RPBE//r2SCAN+rVV10 predicts that the etch step (*Ge)(*GeF)(*Si)SiF + HF(g) → (*GeF)(*Si)SiF2 + *GeH (HF breaking the Si-Ge back bond) on Si₀.₅Ge₀.₅(100)-(2×1):F (one F per dimer atom) (reacting Si initially bonded to F (1.59 Å), Si (2.35 Å), Ge (2.39 Å) and Ge (2.47 Å), breaking the 2.39 Å bond, cell area 1.22 nm²) (remark: not checked against measurements; one random arrangement of the alloy) has an adsorption energy before reaction (negative if bound) of -0.14 eV and a reaction energy (from the separated reactants to the product) of -0.07 eV.
HSE06-D3(BJ)//r2SCAN+rVV10 with a ωB97M-V cluster correction gives the etch step (*Si)2(*SiH)SiCl + H2O(g) → (*Si)2SiCl(OH) + *SiH2 (H2O breaking the Si-Si dimer bond) on Si(100)-(2×1), with one H on each dimer atom (1.18 nm² cell) (remark: not checked against measurements) an adsorption energy before reaction (negative if bound) of -0.22 eV and a reaction energy (from the separated reactants to the product) of -0.98 eV.
HSE06-D3(BJ)//r2SCAN+rVV10 with a CCSD(T) cluster correction predicts that the etch step (*CH2)(*O)2SiF + HCl(g) → (*CH2)(*O)SiClF + *OH (HCl breaking the Si-O back bond; CH2 in place of one of the site's O neighbours) on α-cristobalite SiO₂(101) at a single-silanol coverage of 4.9 groups/nm² (simulation cell of 1.63 nm²) (remark: not checked against measurements) has an adsorption energy before reaction (negative if bound) of -0.36 eV and a reaction energy (from the separated reactants to the product) of 0.88 eV.
HSE06-D3(BJ)//r2SCAN+rVV10 predicts that the ligand transfer F* + SiCl2(CH3)2 → Cl* + SiFCl(CH3)2, which hands Cl to a top In atom (originally bonded to 6 F) on InF₃(011̄2) facet (surface area of 1.17 nm² per cell) (remark: not checked against measurements) has an adsorption energy before reaction (negative if bound) of -0.49 eV, a reaction energy (from the separated reactants to the separated products) of -0.81 eV, a reaction energy (from the separated reactants to the adsorbed products, before desorption) of -1.25 eV and a desorption energy of the gaseous product of 0.43 eV.
HSE06-D3(BJ)//r2SCAN+rVV10 gives the reaction N-H* + Hf(NEtMe)4 → N-Hf(NEtMe)3* + HNEtMe (first ligand exchange) on β-Si3N4(0001) with 6.0 NH2 and 6.0 NH per nm² (1.50 nm² cell) (remark: not checked against measurements) an adsorption energy before reaction (negative if bound) of -1.04 eV, a reaction energy (from the separated reactants to the separated products) of -0.78 eV, a reaction energy (from the separated reactants to the separated products, at the best site found) of -0.83 eV and a reaction energy (from the separated reactants to the adsorbed products, before desorption) of -0.55 eV.
HSE06-D3(BJ)//r2SCAN+rVV10 with a ωB97M-V cluster correction gives the reaction O-H* + Hf(NEtMe)4 → O-Hf(NEtMe)3* + HNEtMe (first ligand exchange) on Ge(100)-(2×1) with OH-Ge-Ge-H dimers, all oriented the same way along the row (A = 1.28 nm² per surface cell) (remark: not checked against measurements; crowded by its periodic images) an adsorption energy before reaction (negative if bound) of -1.47 eV.
rev-vdW-DF2//r2SCAN+rVV10 predicts that the ligand transfer F* + HI → I* + HF, which hands I to a top Al atom (originally bonded to 3 O and 3 F) on fluorinated (0001)-oriented alpha-phase Al₂O₃, fluorine areal density 15.3×10¹⁴ cm⁻² (surface area of 1.37 nm² per cell) (remark: not checked against measurements) has an adsorption energy before reaction (negative if bound) of -0.14 eV, a reaction energy (from the separated reactants to the separated products) of 1.84 eV, a reaction energy (from the separated reactants to the adsorbed products, before desorption) of 1.74 eV and a desorption energy of the gaseous product of 0.11 eV.